Calculated properties

hexagonal boron nitride, H at an interstitial site complexed with a N vacancy, at the measured lattice, charge -1, C1 but nearly Cs symmetry
functional: HSE06
bond length r(H–B) in the defect centre: 1.170 Å